Relaxed structures from a DFT study of interstitial H near the interface of HfO2 on Si(001)

They can include metastable forms and reference structures, such as a clean host or a free molecule. Learned potentials proposed many of the starting structures, and made any amorphous part.

A periodic cell (H9Hf78O180Si208, charge +1), relaxed in HSE06:
475
Lattice="10.8885 10.8885 0 -10.8885 10.8885 0 -0.3885 -0.5417 31.6355" pbc="T T T"
O -4.376 9.587 -0.001
O 1.355 9.342 0.175
O 1.357 20.247 0.187
O 1.198 4.138 0.315
O 1.197 15.022 0.319
Si -3.228 8.401 0.397
Si 7.655 8.397 0.4
Si 0.183 10.467 0.396
Si 0.183 21.37 0.403
Si -5.487 10.738 0.458
Si 5.4 10.734 0.458
Si 2.417 3.072 0.558
Si 2.417 13.954 0.551
Si -0.008 5.187 0.662
Si 2.417 8.218 0.704
Si -5.038 15.856 0.737
Si 5.858 15.852 0.73
Si -0.009 16.071 0.66
Si 2.419 19.118 0.704
Si -3.426 14.073 0.772
Si 7.471 14.068 0.77
Si 1.248 1.314 1.686
Si -1.537 9.482 1.705
Si 9.349 9.485 1.701
Si 1.253 12.185 1.669
Si -1.566 4.033 1.947
Si 3.991 4.101 1.937
Si -4.166 6.794 1.889
Si 6.712 6.798 1.9
Si -6.936 9.515 1.887
Si 3.951 9.509 1.884
Si -4.327 12.235 1.884
Si 6.563 12.232 1.882
Si -1.569 14.921 1.945
Si 3.999 14.981 1.925
Si 1.156 6.747 1.974
Si 1.159 17.635 1.965
Si -2.848 10.87 3.13
Si 8.042 10.869 3.131
Si -0.15 13.464 3.127
Si -0.141 2.606 3.158
Si -5.574 8.129 3.218
Si 5.298 8.124 3.235
Si -0.242 8.153 3.21
Si -8.32 10.912 3.185
Si 2.565 10.9 3.181
Si -0.241 19.041 3.198
Si 2.604 5.443 3.278
Si -2.822 5.479 3.304
Si -5.655 13.555 3.303
Si 5.235 13.551 3.302
Si 2.609 16.324 3.259
Si -2.827 16.365 3.308
Si 1.208 4.02 4.535
Si -4.202 9.514 4.532
Si 1.172 9.523 4.523
Si 6.685 9.513 4.529
Si 1.227 14.856 4.482
Si 1.16 20.419 4.511
Si 3.925 6.81 4.628
Si -7.003 12.212 4.64
Si -1.512 12.19 4.553
Si 3.891 12.197 4.63
Si 9.374 12.197 4.551
Si -4.248 14.961 4.586
Si 6.648 14.956 4.577
Si 3.955 17.682 4.598
Si -1.491 6.809 4.662
Si -1.486 17.703 4.657
Si -2.869 2.694 5.913
Si -0.116 5.4 5.932
Si -8.305 8.205 5.871
Si 2.529 8.17 5.925
Si -0.173 10.847 5.931
Si 5.305 10.839 5.922
Si -5.579 10.851 5.918
Si 10.723 10.865 5.934
Si -2.871 13.579 5.91
Si -0.127 16.212 5.854
Si 2.538 2.705 5.961
Si 5.277 5.419 5.959
Si -2.887 8.172 5.953
Si 7.991 8.16 5.956
Si 2.539 13.57 5.954
Si 5.294 16.305 5.957
Si 1.443 17.443 7.08
Si 1.172 1.348 7.296
Si -1.509 4.057 7.268
Si 3.91 4.061 7.319
Si -4.239 6.797 7.292
Si 1.213 6.776 7.307
Si 6.63 6.8 7.297
Si -6.951 9.507 7.283
Si -1.525 9.506 7.32
Si 3.918 9.502 7.274
Si 9.297 9.574 7.298
Si -4.235 12.222 7.29
Si 1.175 12.214 7.291
Si 6.635 12.235 7.28
Si -1.504 14.934 7.274
Si 3.931 14.924 7.299
H 0.313 18.223 7.895
Si -2.864 5.43 8.616
Si -5.613 8.137 8.647
Si -8.322 10.882 8.609
Si 2.559 10.863 8.622
Si -0.171 13.578 8.649
Si -2.873 16.321 8.605
Si -0.173 2.711 8.654
Si 2.563 5.424 8.69
Si -0.169 8.129 8.663
Si 5.253 8.139 8.651
Si -2.89 10.865 8.676
Si 7.958 10.903 8.698
Si -5.603 13.578 8.656
Si 5.285 13.572 8.666
Si 2.613 16.261 8.722
Si -0.395 19.244 8.889
Si -1.527 1.37 10.019
Si -4.225 4.089 9.971
Si 1.184 4.052 10.035
Si -6.936 6.79 10.041
Si -1.527 6.759 10.02
Si 3.934 6.78 10.042
Si -4.277 9.497 10.021
Si 1.216 9.502 9.985
Si 6.585 9.502 10.025
Si -9.633 9.553 10.031
Si -6.991 12.217 10.007
Si -1.524 12.239 10.017
Si 3.884 12.215 10.005
Si 1.168 14.926 10.035
Si -4.224 14.973 9.973
Si -1.599 17.629 10.088
Si -0.129 10.878 11.335
Si -2.87 13.641 11.343
Si -0.144 0.016 11.359
Si 2.543 2.678 11.389
Si -2.875 2.762 11.351
Si -5.578 5.397 11.38
Si -0.165 5.414 11.405
Si 5.305 5.398 11.375
Si -8.32 8.143 11.379
Si -2.937 8.09 11.355
Si 7.903 8.109 11.398
Si 2.56 8.155 11.367
Si -5.657 10.855 11.377
Si 5.216 10.862 11.387
Si 2.541 13.566 11.395
Si -0.162 16.302 11.416
Si -1.533 9.493 12.581
Si 9.349 9.498 12.594
Si -4.307 12.319 12.619
Si 6.578 12.322 12.62
Si 3.937 4.031 12.714
Si 1.242 6.771 12.72
Si 3.936 14.921 12.714
Si 1.24 17.659 12.732
Si 1.196 1.338 12.799
Si -1.524 4.068 12.791
Si -4.259 6.735 12.799
Si 6.601 6.728 12.823
Si -7.002 9.492 12.786
Si 3.874 9.49 12.789
Si 1.189 12.212 12.787
Si -1.529 14.948 12.792
Si -2.903 10.933 13.798
Si 7.979 10.941 13.808
Si -0.2 8.148 13.95
Si -0.203 19.039 13.956
Si 2.643 5.411 14.085
Si -5.668 8.086 14.133
Si 5.203 8.09 14.148
Si -5.619 13.585 14.121
Si 5.267 13.587 14.124
Si 2.645 16.296 14.089
Si -0.133 2.734 14.168
Si -2.894 5.376 14.201
Si -8.349 10.859 14.188
Si 2.536 10.861 14.189
Si -0.131 13.614 14.162
Si -2.895 16.262 14.204
Si -4.215 9.599 15.141
Si 6.67 9.599 15.145
Si -1.651 1.326 15.295
Si -1.652 12.21 15.289
Si -1.426 6.774 15.401
Si -9.773 9.422 15.42
Si 1.113 9.42 15.419
Si -1.427 17.661 15.403
Si 1.304 4.099 15.504
Si -6.928 12.197 15.545
Si 3.958 12.197 15.546
Si 1.301 14.982 15.503
Si -4.3 4.03 15.588
Si -6.967 6.721 15.618
Si 3.912 6.719 15.626
Si -4.301 14.915 15.59
Si -2.785 8.351 16.426
Si 8.102 8.351 16.428
Si 1.976 7.616 16.642
Si -0.571 10.599 16.552
Si 10.317 10.6 16.553
Si 1.982 18.504 16.636
Si 0.325 5.867 16.706
Si -5.344 10.879 16.738
Si 5.543 10.881 16.74
Si 0.329 16.754 16.705
Si -3.214 13.182 16.764
Si 7.672 13.187 16.767
Si 2.903 2.963 16.873
Si 2.904 13.852 16.874
Si 5.133 5.202 17.095
Si 5.135 16.092 17.093
O -1.72 9.491 17.188
O 9.17 9.49 17.188
O -3.918 7.664 17.32
O 6.971 7.662 17.321
O -4.26 12.003 17.297
O 6.626 12.007 17.299
O 4.023 4.015 17.541
O 4.022 14.908 17.537
O -0.302 0.415 18.014
H -2.522 2.84 17.959
H 2.179 8.045 18.042
O -5.897 9.909 17.951
O 4.991 9.91 17.953
O -0.302 11.304 18.012
H -2.517 13.722 17.955
H 2.188 18.933 18.035
O -0.036 5.412 18.209
O -0.032 16.303 18.208
O 2.333 2.309 18.251
O 2.336 13.201 18.255
O -5.167 5.757 18.514
O 5.722 5.756 18.516
Hf -4.916 8 19.034
Hf 5.973 8 19.036
Hf -1.663 10.228 19.303
Hf 9.225 10.229 19.305
O -3.168 8.973 19.406
O 7.721 8.973 19.405
Hf 0.996 1.397 19.453
O -9.215 10.299 19.535
O 1.673 10.299 19.534
Hf 0.996 12.285 19.452
O -6.982 7.898 19.57
O 3.907 7.897 19.571
Hf -7.211 10.006 19.706
Hf 3.677 10.005 19.706
O -0.316 2.835 19.78
O -0.316 13.724 19.779
O -2.312 6.141 19.854
O -2.806 11.778 19.884
O 8.082 11.779 19.885
O -6.558 11.955 19.944
O 4.329 11.954 19.945
O -2.31 17.03 19.853
Hf -0.777 4.853 19.961
O -4.916 13.901 20.046
O 5.971 13.9 20.045
Hf -0.775 15.742 19.96
Hf -6.943 14.061 20.228
Hf 3.944 14.061 20.227
O -0.78 8.748 20.304
O -0.779 19.636 20.304
O 2.487 4.565 20.49
Hf -4.058 4.951 20.455
O 2.485 15.453 20.489
Hf -4.057 15.84 20.455
O -5.398 9.728 20.612
O 5.491 9.728 20.613
O -2.382 3.772 20.651
O -4.371 7.118 20.733
O 6.519 7.118 20.734
O -2.381 14.661 20.651
O -0.401 0.378 20.77
O -0.4 11.267 20.769
Hf -4.642 11.781 20.779
Hf 6.245 11.782 20.78
O 4.817 5.059 21.058
Hf 3.337 6.619 21.136
O -8.797 12.871 21.055
O 2.09 12.87 21.055
O 4.816 15.947 21.057
Hf 3.337 17.508 21.135
Hf -2.508 7.846 21.167
Hf -2.507 18.735 21.168
Hf -1.678 2.006 21.377
Hf -1.677 12.895 21.375
O 0.342 5.278 21.538
Hf -10.035 9.579 21.471
Hf 0.853 9.579 21.471
O 0.342 16.166 21.538
O 1.518 7.647 21.576
O -7.946 10.077 21.627
O 2.942 10.076 21.627
O 1.518 18.536 21.575
O -3.271 9.892 21.888
O 7.62 9.891 21.888
O -3.573 12.819 22.189
O 7.315 12.819 22.19
O -6.844 13.773 22.25
O 4.042 13.774 22.248
Hf 1.657 3.815 22.283
O -6.468 7.674 22.32
O 4.421 7.674 22.321
Hf 1.657 14.703 22.283
O -1.75 6.357 22.419
O -1.749 17.246 22.42
O -3.988 4.941 22.499
O -3.986 15.83 22.499
O -0.223 2.822 22.554
O -5.647 11.356 22.643
O 5.241 11.357 22.643
O -0.223 13.71 22.553
Hf -7.694 11.757 22.74
Hf 3.194 11.756 22.74
O -0.702 8.74 22.847
Hf -5.189 9.112 22.753
Hf 5.701 9.112 22.754
O -0.702 19.629 22.847
O 3.038 5.444 22.931
O 3.037 16.334 22.93
Hf 0.159 6.77 22.997
Hf 0.159 17.658 22.996
O -3.471 7.965 23.241
O 7.418 7.965 23.242
Hf -5.871 15.425 23.228
Hf 5.015 15.426 23.226
O -9.808 10.644 23.261
O 1.081 10.644 23.26
O -1.652 11.651 23.392
O 9.237 11.652 23.393
O 2.036 2.259 23.67
Hf -2.269 9.757 23.712
Hf 8.62 9.757 23.712
O 2.036 13.148 23.67
Hf -3.048 6.012 24.02
Hf -3.048 16.901 24.021
Hf 0.211 1.481 24.085
O 0.868 5.049 24.057
Hf -4.114 12.381 24.098
Hf 0.211 12.369 24.084
Hf 6.774 12.38 24.099
O 0.867 15.937 24.056
O 1.634 7.732 24.345
O 1.633 18.622 24.344
O -4.212 10.36 24.427
O 6.677 10.359 24.426
O -4.914 14.137 24.411
O 5.966 14.134 24.41
O -5.149 5.995 24.516
O 5.741 5.995 24.517
O -7.578 10.635 24.488
O 3.311 10.634 24.488
O -0.953 6.652 24.838
O -5.909 8.588 24.753
O 4.981 8.587 24.756
O -0.952 17.541 24.839
Hf 2.616 5.998 24.944
Hf 2.615 16.888 24.943
O 3.671 4.253 25.084
O 3.669 15.144 25.083
O -2.337 4.42 25.219
O -2.336 15.31 25.219
Hf -9.224 9.586 25.254
Hf 1.665 9.585 25.254
O 0.252 2.859 25.541
O 0.252 13.747 25.54
O -5.758 12.224 25.596
O 5.133 12.221 25.599
O -2.022 9.612 25.7
O 8.867 9.612 25.702
Hf -0.369 4.802 25.767
O -3.231 7.044 25.843
O -10.149 11.295 25.789
O 0.74 11.295 25.789
O -2.898 12.405 25.763
O 7.99 12.404 25.764
Hf -0.369 15.691 25.767
O -3.23 17.932 25.846
Hf -6.089 10.273 25.886
Hf 4.798 10.27 25.888
Hf -5.206 7.254 26.102
Hf 5.684 7.253 26.105
Hf -6.497 13.892 26.395
Hf 4.394 13.892 26.39
O 1.417 5.656 26.542
O -7.226 6.83 26.488
O 3.663 6.829 26.49
O 1.417 16.546 26.542
Hf -1.469 7.772 26.565
Hf -1.467 18.661 26.566
O 0.352 8.719 26.726
O 0.354 19.608 26.728
O -7.82 9.487 26.774
O 3.067 9.487 26.774
Hf -3.076 3.288 26.859
O -4.938 4.179 26.904
Hf -3.078 14.178 26.857
O -4.94 15.068 26.908
O -4.654 9.191 27.047
O 6.234 9.189 27.049
O 2.526 2.696 27.344
Hf -2.858 10.758 27.308
Hf 8.031 10.757 27.31
O 2.526 13.583 27.339
Hf 0.499 1.827 27.357
O -1.097 3.388 27.36
Hf 0.498 12.715 27.356
O -1.098 14.276 27.359
O -0.979 5.992 27.511
O -0.979 16.88 27.511
O -1.046 0.493 27.863
O -6.374 11.202 27.941
O 4.515 11.199 27.943
O -1.047 11.381 27.861
O -3.761 12.589 28.027
O 7.129 12.588 28.029
Hf 2.334 6.647 28.111
O -4.772 6.731 28.122
O 6.115 6.731 28.125
Hf 2.333 17.537 28.11
O -1.974 8.901 28.208
O 8.917 8.901 28.211
O -9.438 11.103 28.548
O 1.45 11.102 28.549
O -3.052 4.327 28.74
O 3.685 5.28 28.688
Hf -0.055 9.719 28.68
O -3.052 15.215 28.741
O 3.685 16.17 28.684
Hf -0.054 20.609 28.684
Hf -7.754 9.921 28.774
Hf 3.133 9.92 28.776
O -6.142 13.832 28.775
O 4.746 13.832 28.77
Hf -5.027 4.88 28.885
Hf -5.027 15.769 28.89
Hf -0.785 4.623 29.022
O 1.663 8.448 28.979
O -9.226 8.45 28.982
Hf -0.786 15.511 29.02
O 0.547 2.973 29.088
O 0.548 13.862 29.085
Hf 2.52 3.611 29.162
O 1.214 5.354 29.186
Hf -4.501 8.484 29.172
Hf 6.386 8.483 29.176
O -3.928 10.443 29.177
O 6.96 10.442 29.178
Hf 2.522 14.5 29.156
O 1.214 16.243 29.184
O -6.472 8.487 29.285
O 4.416 8.487 29.287
Hf -5.233 12.046 29.272
Hf 5.655 12.046 29.273
O -3.386 7.385 30.508
O 7.498 7.379 30.512
O -0.652 10.221 30.519
O 10.239 10.231 30.524
O -6.387 10.911 30.693
O 4.501 10.91 30.695
O -5.497 4.839 30.809
O -8.109 13.327 30.762
O 2.778 13.327 30.754
O -5.499 15.732 30.815
O -1.097 5.1 30.924
H -3.591 13.188 30.936
H 7.305 13.18 30.934
O -1.096 15.986 30.923
H 2.682 6.995 31.19
H 2.681 17.899 31.187
O 6.125 9.044 31.632

A periodic cell (H9Hf78O180Si208, net moment 1 μB), relaxed in HSE06:
475
Lattice="10.8885 10.8885 0 -10.8885 10.8885 0 -0.3885 -0.5417 31.6355" pbc="T T T"
O 1.347 9.327 0.165
O 1.349 20.236 0.183
O 1.198 4.131 0.304
O 1.197 15.013 0.305
Si -3.224 8.389 0.383
Si 7.649 8.386 0.396
Si 0.183 10.459 0.394
Si -5.5 10.715 0.444
Si 5.386 10.718 0.45
Si 0.178 21.363 0.406
Si 2.417 13.947 0.546
Si 2.416 3.064 0.555
Si -0.009 5.176 0.662
Si 2.411 8.208 0.703
Si 5.855 15.844 0.728
Si -5.045 15.851 0.736
Si -0.008 16.062 0.66
Si 2.409 19.106 0.704
Si -3.435 14.065 0.765
Si 7.464 14.057 0.765
Si 1.249 1.304 1.686
Si -1.542 9.478 1.699
Si 9.343 9.475 1.7
Si 1.253 12.174 1.662
Si -1.567 4.018 1.941
Si 3.986 4.094 1.937
Si -4.152 6.785 1.874
Si 6.709 6.789 1.9
Si -6.938 9.499 1.883
Si 3.944 9.497 1.885
Si -4.338 12.221 1.869
Si 6.554 12.219 1.872
Si -1.572 14.907 1.937
Si 3.993 14.976 1.923
Si 1.152 6.737 1.975
Si 1.156 17.624 1.969
Si -2.856 10.864 3.125
Si 8.034 10.859 3.129
Si -0.148 13.452 3.117
Si -0.144 2.593 3.157
Si -5.56 8.114 3.201
Si -0.248 8.147 3.206
Si 5.296 8.117 3.236
Si -8.322 10.898 3.183
Si 2.562 10.895 3.18
Si -0.246 19.032 3.201
Si 2.599 5.434 3.28
Si -2.821 5.467 3.298
Si -5.66 13.543 3.298
Si 5.23 13.542 3.296
Si 2.606 16.316 3.265
Si -2.826 16.356 3.303
Si 1.204 4.01 4.536
Si -4.208 9.507 4.526
Si 1.167 9.518 4.52
Si 6.681 9.504 4.534
Si -1.516 12.187 4.546
Si 1.212 14.851 4.48
Si 1.165 20.403 4.516
Si -6.924 6.792 4.582
Si 3.922 6.801 4.628
Si -7.007 12.201 4.638
Si 3.885 12.193 4.631
Si 9.373 12.184 4.552
Si 6.646 14.948 4.574
Si -4.25 14.951 4.58
Si -1.495 6.802 4.659
Si -1.488 17.69 4.66
Si -0.121 5.393 5.931
Si -8.297 8.171 5.854
Si -2.893 8.165 5.949
Si 2.525 8.165 5.923
Si -5.588 10.838 5.92
Si -0.178 10.844 5.928
Si 5.302 10.837 5.922
Si 10.716 10.844 5.935
Si -2.873 13.575 5.909
Si 8.015 13.572 5.909
Si -0.119 16.208 5.853
Si 2.531 2.692 5.963
Si 5.277 5.412 5.958
Si 7.995 8.157 5.957
Si 2.534 13.572 5.951
Si 5.286 16.297 5.95
Si 1.466 17.409 7.045
Si 1.165 1.333 7.295
Si -1.515 4.049 7.267
Si 3.906 4.054 7.316
Si -4.248 6.79 7.287
Si 1.209 6.77 7.305
Si 6.632 6.794 7.295
Si -6.971 9.494 7.276
Si -1.532 9.502 7.315
Si 3.915 9.498 7.273
Si 9.295 9.564 7.312
Si -4.242 12.217 7.284
Si 1.17 12.213 7.286
Si 6.634 12.228 7.284
Si -1.508 14.938 7.268
Si 3.93 14.916 7.301
H 0.46 18.302 7.96
Si -2.871 5.425 8.612
Si -5.627 8.131 8.641
Si 5.253 8.136 8.649
Si -8.338 10.864 8.615
Si 2.554 10.862 8.618
Si -0.174 13.582 8.644
Si -2.87 16.32 8.609
Si -0.179 2.702 8.653
Si 2.559 5.419 8.689
Si -0.174 8.126 8.66
Si -2.896 10.862 8.673
Si 7.959 10.895 8.685
Si -5.609 13.573 8.657
Si 5.285 13.565 8.656
Si 2.614 16.251 8.693
Si -0.434 19.273 8.93
Si -1.534 1.362 10.018
Si 1.178 4.046 10.032
Si -4.234 4.085 9.968
Si -6.956 6.784 10.032
Si -1.535 6.755 10.016
Si 3.931 6.778 10.039
Si -4.289 9.493 10.013
Si 1.211 9.501 9.982
Si 6.589 9.499 10.022
Si -9.671 9.566 10.048
Si -7.004 12.211 10.003
Si -1.529 12.241 10.011
Si 3.883 12.214 10.001
Si 1.169 14.935 10.024
Si -4.23 14.975 9.97
Si -1.607 17.643 10.088
Si -2.879 2.761 11.346
Si -2.946 8.09 11.35
Si -0.136 10.879 11.331
Si -2.875 13.642 11.34
Si -0.145 0.03 11.374
Si 2.536 2.676 11.392
Si -5.59 5.399 11.371
Si -0.171 5.412 11.402
Si 5.3 5.399 11.378
Si -8.335 8.15 11.366
Si 7.897 8.1 11.399
Si 2.557 8.153 11.364
Si -5.667 10.853 11.373
Si 5.214 10.858 11.38
Si 2.534 13.568 11.383
Si -0.171 16.304 11.403
Si -1.54 9.493 12.576
Si 9.342 9.499 12.587
Si -4.314 12.319 12.614
Si 6.574 12.32 12.617
Si 3.93 4.032 12.714
Si 1.236 6.771 12.718
Si 3.928 14.921 12.708
Si 1.233 17.661 12.721
Si 1.183 1.353 12.814
Si -1.531 4.068 12.79
Si -4.27 6.734 12.793
Si 6.588 6.735 12.829
Si -7.016 9.491 12.781
Si 3.87 9.491 12.787
Si 1.184 12.216 12.781
Si -1.534 14.954 12.786
Si -2.91 10.933 13.795
Si 7.976 10.939 13.807
Si -0.206 8.149 13.947
Si -0.209 19.041 13.951
Si 2.637 5.413 14.088
Si -5.677 8.088 14.128
Si -5.625 13.585 14.12
Si 5.261 13.587 14.118
Si 2.637 16.298 14.082
Si -0.139 2.748 14.182
Si -2.901 5.379 14.196
Si 5.191 8.091 14.155
Si -8.356 10.865 14.188
Si 2.53 10.864 14.184
Si -0.138 13.617 14.156
Si -2.904 16.265 14.2
Si -4.223 9.6 15.138
Si 6.663 9.601 15.146
Si -1.658 1.329 15.295
Si -1.658 12.212 15.284
Si -1.432 6.776 15.398
Si -9.78 9.423 15.416
Si 1.106 9.424 15.414
Si -1.432 17.663 15.399
Si 1.297 4.109 15.516
Si -6.934 12.199 15.547
Si 3.953 12.198 15.544
Si 1.296 14.984 15.501
Si -4.307 4.03 15.584
Si -6.974 6.721 15.614
Si 3.902 6.724 15.633
Si -4.306 14.917 15.588
Si -2.79 8.354 16.421
Si 8.1 8.354 16.424
Si -0.577 10.603 16.548
Si 1.967 7.625 16.647
Si 10.313 10.603 16.55
Si 1.976 18.505 16.633
Si 0.319 5.877 16.712
Si -5.348 10.881 16.737
Si 5.539 10.883 16.74
Si 0.323 16.756 16.702
Si -3.219 13.184 16.761
Si 7.665 13.188 16.765
Si 2.902 2.969 16.878
Si 2.901 13.856 16.873
Si 5.13 5.204 17.096
Si 5.131 16.094 17.09
O -1.726 9.495 17.189
O 9.164 9.494 17.191
O -3.918 7.666 17.321
O 6.973 7.665 17.326
O -4.261 12.002 17.301
O 6.619 12.009 17.304
O 4.019 14.909 17.544
O 4.023 4.017 17.554
O -0.304 0.417 18.015
H -2.532 2.841 17.959
H 2.168 8.061 18.046
O -5.897 9.909 17.955
O 4.99 9.911 17.958
O -0.305 11.306 18.011
H -2.519 13.723 17.952
H 2.183 18.931 18.034
O -0.042 5.421 18.216
O -0.035 16.306 18.209
O 2.336 2.316 18.262
O 2.337 13.207 18.26
O -5.169 5.759 18.513
O 5.723 5.758 18.518
Hf -4.918 8.002 19.03
Hf 5.972 8.002 19.033
Hf -1.667 10.23 19.301
Hf 9.222 10.231 19.303
O -3.172 8.975 19.407
O 7.717 8.976 19.409
Hf 0.992 12.287 19.448
Hf 0.992 1.399 19.451
O -9.216 10.302 19.537
O 1.672 10.302 19.536
O -6.984 7.901 19.572
O 3.906 7.899 19.573
Hf -7.212 10.008 19.705
Hf 3.676 10.007 19.706
O -0.319 2.838 19.782
O -0.318 13.726 19.779
O -2.316 6.143 19.857
O -2.809 11.78 19.887
O 8.079 11.78 19.888
O -6.562 11.958 19.945
O 4.325 11.957 19.947
O -2.311 17.033 19.857
Hf -0.779 4.855 19.965
O -4.92 13.902 20.049
O 5.966 13.902 20.048
Hf -0.776 15.744 19.959
Hf -6.949 14.064 20.219
Hf 3.937 14.064 20.218
O -0.783 8.751 20.305
O -0.782 19.64 20.306
O 2.484 4.57 20.49
Hf -4.062 4.955 20.452
O 2.482 15.458 20.488
Hf -4.06 15.844 20.453
O -5.4 9.734 20.616
O 5.489 9.734 20.617
O -2.384 14.663 20.648
O -2.386 3.773 20.651
O -4.374 7.121 20.732
O 6.516 7.121 20.735
O -0.403 0.381 20.77
O -0.403 11.269 20.768
Hf -4.646 11.788 20.78
Hf 6.242 11.789 20.78
O 2.087 1.985 21.056
O 4.814 5.063 21.057
Hf 3.337 6.624 21.137
O 2.085 12.873 21.054
O 4.812 15.951 21.055
Hf 3.336 17.512 21.135
Hf -2.512 7.848 21.167
Hf -2.51 18.737 21.169
Hf -1.68 2.008 21.377
Hf -1.679 12.898 21.374
O 0.342 5.28 21.541
Hf -10.036 9.583 21.471
Hf 0.851 9.583 21.47
O 0.34 16.169 21.539
O 1.516 7.651 21.575
O -7.947 10.079 21.628
O 2.94 10.078 21.628
O 1.516 18.539 21.575
O -3.271 9.893 21.889
O 7.619 9.892 21.891
O -3.573 12.822 22.191
O 7.315 12.821 22.193
O -6.853 13.78 22.245
O 4.034 13.78 22.244
Hf 1.659 3.817 22.283
O -6.469 7.677 22.322
O 4.42 7.678 22.323
Hf 1.657 14.706 22.282
O -1.75 6.36 22.42
O -1.75 17.249 22.423
O -3.99 4.943 22.498
O -3.988 15.832 22.499
O -0.224 2.825 22.555
O -5.649 11.363 22.644
O 5.239 11.363 22.645
O -0.225 13.713 22.553
Hf -7.697 11.76 22.738
Hf 3.191 11.76 22.737
O -0.701 8.743 22.849
Hf -5.189 9.117 22.753
Hf 5.7 9.117 22.755
O 3.037 5.449 22.932
O 3.035 16.338 22.93
O -0.7 19.632 22.85
Hf 0.159 6.773 22.997
Hf 0.159 17.661 22.997
O -3.472 7.965 23.24
O 7.417 7.966 23.243
Hf -5.875 15.429 23.225
Hf 5.011 15.429 23.224
O 1.08 10.65 23.258
O -9.807 10.651 23.259
O -1.652 11.653 23.393
O 9.236 11.653 23.396
O 2.036 2.263 23.672
Hf -2.269 9.759 23.711
Hf 8.62 9.759 23.714
O 2.035 13.151 23.67
Hf -3.048 6.012 24.02
Hf -3.048 16.902 24.022
Hf 0.211 1.485 24.085
O 0.869 5.052 24.06
Hf -4.114 12.382 24.1
Hf 0.21 12.373 24.084
Hf 6.773 12.381 24.101
O 0.868 15.941 24.059
O 1.636 7.737 24.344
O 1.635 18.627 24.344
O -4.212 10.361 24.424
O 6.676 10.36 24.424
O -4.927 14.134 24.408
O 5.955 14.131 24.406
O -5.147 5.995 24.517
O 5.742 5.995 24.519
O -7.577 10.64 24.489
O 3.312 10.639 24.487
O -0.951 6.653 24.839
O -5.909 8.591 24.756
O 4.98 8.589 24.758
O -0.951 17.544 24.841
Hf 2.616 6.004 24.947
Hf 2.615 16.893 24.946
O 3.67 4.259 25.086
O 3.669 15.149 25.084
O -2.335 4.421 25.222
O -2.335 15.311 25.223
Hf -9.223 9.589 25.259
Hf 1.666 9.589 25.256
O 0.254 2.863 25.541
O 0.252 13.751 25.54
O -5.754 12.223 25.605
O 5.136 12.22 25.607
O -2.024 9.614 25.7
O 8.863 9.614 25.704
Hf -0.366 4.807 25.77
O -3.228 7.047 25.841
O -10.15 11.298 25.789
O 0.74 11.299 25.787
O -2.898 12.407 25.764
O 7.989 12.405 25.766
Hf -0.366 15.696 25.77
O -3.227 17.935 25.845
Hf -6.095 10.273 25.893
Hf 4.794 10.271 25.894
Hf -5.202 7.257 26.102
Hf 5.687 7.256 26.106
Hf -6.492 13.897 26.393
Hf 4.398 13.896 26.388
O 1.42 5.665 26.546
O -7.222 6.835 26.487
O 3.667 6.833 26.49
O 1.42 16.555 26.546
Hf -1.467 7.775 26.565
Hf -1.465 18.664 26.569
O 0.352 8.724 26.721
O 0.353 19.613 26.726
O -7.824 9.496 26.779
O 3.064 9.495 26.777
Hf -3.069 3.286 26.864
O -4.93 4.177 26.903
Hf -3.072 14.177 26.863
O -4.934 15.067 26.908
O -4.655 9.191 27.049
O 6.233 9.189 27.052
O 2.53 2.697 27.343
Hf -2.857 10.755 27.311
Hf 8.032 10.754 27.316
O 2.53 13.585 27.337
Hf 0.502 1.829 27.358
O -1.091 3.391 27.362
Hf 0.501 12.718 27.356
O -1.093 14.28 27.361
O -0.978 5.996 27.512
O -0.978 16.884 27.513
O -1.046 0.497 27.863
O -6.371 11.198 27.947
O 4.517 11.195 27.948
O -1.046 11.386 27.86
O -3.76 12.586 28.031
O 7.131 12.584 28.035
O -4.765 6.729 28.119
Hf 2.348 6.654 28.118
O 6.122 6.728 28.124
Hf 2.349 17.547 28.117
O -1.971 8.906 28.206
O 8.921 8.906 28.212
O -9.436 11.107 28.549
O 1.451 11.106 28.548
O -3.047 4.324 28.742
O 3.692 5.277 28.683
Hf -0.053 9.722 28.68
O -3.048 15.212 28.744
O 3.694 16.168 28.678
Hf -0.052 20.613 28.688
Hf -7.751 9.926 28.793
Hf 3.135 9.925 28.79
O -6.137 13.83 28.774
O 4.751 13.829 28.766
Hf -5.02 4.879 28.886
Hf -5.021 15.767 28.893
Hf -0.776 4.628 29.025
O -9.229 8.457 28.984
O 1.659 8.454 28.978
Hf -0.774 15.516 29.024
O 0.553 2.976 29.087
O 0.554 13.866 29.084
Hf 2.526 3.611 29.163
O 1.222 5.358 29.186
Hf -4.513 8.48 29.176
Hf 6.372 8.478 29.183
O -3.931 10.439 29.179
O 6.955 10.436 29.183
Hf 2.528 14.501 29.156
O 1.224 16.248 29.184
O -6.491 8.457 29.258
O 4.396 8.459 29.264
Hf -5.23 12.045 29.277
Hf 5.657 12.044 29.278
O -3.379 7.379 30.49
O 7.492 7.369 30.506
O -0.652 10.22 30.516
O 10.241 10.232 30.524
O -6.41 10.876 30.67
O 4.479 10.881 30.676
O 2.783 13.322 30.748
O -5.499 4.833 30.805
O -8.105 13.321 30.758
O -5.504 15.73 30.813
O -1.094 5.098 30.923
H -3.612 13.184 30.923
H 7.291 13.171 30.925
O -1.091 15.987 30.921
H 2.684 6.991 31.188
H 2.669 17.891 31.182
O -4.776 9.024 31.604
O 6.108 9.027 31.611
